DFT results

r2SCAN meta-GGA predicts that the 24 Ga atoms in InGaZnO₄ in the amorphous phase (defect-free quenched configuration #1) (remark: such values missed their lab check; a learned potential made the glass) has an absolute gallium-71 quadrupolar coupling C_Q averaged over all gallium atoms of 15.7 MHz, an average magnitude of C_Q(⁷¹Ga) for the 19 Ga atoms bonded to 4 O of 15.0 MHz and an average magnitude of C_Q(⁷¹Ga) for the 5 Ga atoms bonded to 5 O of 18.6 MHz.